Within DD-r2SCAN + one-dimensional multiphonon theory with HSE06 coupling, the Y_Si defect in 4H-silicon carbide (at a cubic (k) Si lattice site, total spin moment 1 μB in the 0 charge state and 0 μB in the -1 charge state) (remark: from an extrapolated curve; other routes probably dominate; such values missed their lab check badly, and real capture can be far faster) is found to have a direct multiphonon capture cross-section at 300 K (hole capture at charge -1) of 2.2e-15 cm².

The C_Si-C_Si associate in silicon-I (μ_tot(q = 0) = 0 μB, μ_tot(q = -1) = 1 μB) was studied in HSE06 + one-dimensional multiphonon theory (remark: the spin is unsure; may be a broken-symmetry spin state; the pair isn't bound at some charges; from an extrapolated curve; other routes probably dominate; such values missed their lab check badly, and real capture can be far faster), where its direct multiphonon capture cross-section at 300 K (hole capture at charge -1) equals 1.8e-18 cm², its direct multiphonon capture cross-section at 150 K (hole capture at charge -1) equals 3.1e-19 cm², its direct multiphonon capture cross-section at 450 K (hole capture at charge -1) equals 9.1e-18 cm², its direct multiphonon capture coefficient at 300 K (hole capture at charge -1) equals 2.7e-11 cm³/s and its activation energy of the capture cross-section near 300 K (hole capture at charge -1) equals 0.09 eV.